Simulation summary

According to DFT-r2SCAN, the Σ21 (111) twist grain boundary in rock-salt MgO has a shortest Mg–Mg interatomic distance of 2.66 Å, a minimum interatomic distance between Mg and O of 1.83 Å and a shortest O–O interatomic distance of 2.70 Å.